Compound, Space group, System, Functional, Magnetic moment [μB/atom]
cesium iridium fluoride CsIrF6, No. 166, +0.75% uniaxial strain along [0001], MN15-L, 0.25